1. Bi₂Te₃ (bismuth telluride) (R3m), freestanding sheet, 1 layer: GW (G0W0@r2SCAN) calculated smallest direct gap 1.927 eV [measured: bulk Bi2Te3 (R-3m): smallest direct gap = 0.18 eV]
2. Hf₄Se₅Te₃ (Pm), freestanding sheet, 2 layers: N12-SX calculated smallest direct gap 0.571 eV